amorphous SiO₂ with 4.1 OH per 100 Å² of surface, reaction O-H* + RuO4 → O-RuO3(OH)* at a full inhibitor layer of 1,2,4-triazole (bound by triazole + OH* → C2H2N3* + H2O; 3.4 per nm²), less one molecule per cell,, 1.45 nm² surface unit cell / r2SCAN+rVV10 (remark: one patch of a glass that a learned potential made; the slab has a lower form) / Bader charge of the reacting H atom at the transition state 0.65 e / Bader charge of the reacting Ru atom at the transition state 2.44 e